DFT results

r²SCAN predicts that the a-SiO2/a-HfO2 interface with Al–Te oxide interlayer (cation ratio 50:50) (remark: a learned potential made the glass) has a ΔVth of -0.415 V, a thickness increase of 2.82 Å and an energy per cation relative to the crystalline oxide of 0.021 eV.